Computed values

monoclinic ZrO<sub>2</sub>, Pt<sub>i</sub>; DFT-HSE06 (remark: this charge state isn't settled); distance from the Pt atom to its nearest neighbour, O (charge +4) 1.96 Å; distance from the Pt atom to its nearest neighbour, O (charge +2) 1.99 Å; distance from the Pt atom to its nearest neighbour, O (charge 0) 1.97 Å